Simulation summary

| Crystal | Symmetry | Case | Theory | Remark | Surface energy [J m-2] | expt. |
|---|---|---|---|---|---|---|
| theta-Al$_2$Cu | I4/mcm | (101) facet, 5.7 Å thick film | PBEsol | doubtful: it includes the strain energy of another functional's geometry | 1.47 | - |
| zinc-blende CuCl | F-43m | (110) surface, 17.3 Å film | PBE+D3(BJ) | doubtful: it includes the strain energy of another functional's geometry | 0.13 | - |
| CoOPtSe | R3m | (11$\bar{2}$0) facet, 4.6 Å thick film | PBE | doubtful: it includes the strain energy of another functional's geometry | 0.63 | - |
| BaSe2 | C2/c | (010) surface, 4.8 Å film | r2SCAN+D3(BJ) | - | 0.54 | - |
| MgPb$_4$S$_6$Sn | P2/m | (110) facet, 3.6 Å thick film | PBE | - | 0.38 | - |
| B1 AlN | - | (110) facet, 21.5 Å thick film | LAK | doubtful: it includes the strain energy of another functional's geometry | 3.43 | - |
| InCu3O2 | R-3m | (0001) surface, 13.0 Å film | PBEsol+D3(BJ) | doubtful: it includes the strain energy of another functional's geometry | 0.40 | - |
| α-quartz SiO2 | P3221 | (0001) surface, 7.3 Å film | PBE | doubtful: it includes the strain energy of another functional's geometry | 2.29 | SiO2 (quartz, P3121): mean surface energy 0.78 J/m² (powder) |
| CGe$_2$Pb | P$\bar{6}$m2 | (11$\bar{2}$0) facet, 5.9 Å thick film | PET-MAD-S 1.6 (machine-learned potential) | - | 0.69 | - |
| wurtzite GaAs | P63mc | (11-20) surface, 12.0 Å film | Tersoff (force field) | - | 0.92 | GaAs (zinc-blende, F-43m): surface energy 0.86 J/m² ((110) face) |
| ordered Zr$_{0.5}$Ti$_{0.5}$C | Pmmn | (010) facet, 4.5 Å thick film | PET-OMAD-S (machine-learned potential) | - | 1.77 | - |
| ordered Mg$_{0.5}$Zn$_{0.5}$O | P4/mmm | (110) facet, 6.3 Å thick film | rigid-ion Morse (force field) | - | 1.05 | - |
| HgMg$_2$Te$_5$Zn$_2$ | R3m | (11$\bar{2}$0) facet, 9.0 Å thick film | PBE | - | 0.21 | - |
| tetragonal rutile O$_2$V | - | (100) facet, 11.3 Å thick film | PBEsol | - | 0.71 | - |
| AlBAs2 | C2/m | (110) surface, 7.0 Å film | PBE | - | 0.90 | - |
| Ni$_2$Si$_2$Y | I4/mmm | (100) facet, 7.9 Å thick film | PBE | doubtful: it includes the strain energy of another functional's geometry | 1.81 | - |